Compound	Symmetry	Functional	E_form [eV atom⁻¹]
tetragonal SrLa₂S₂F₄	I4/mmm, No. 139	HSE06	-3.6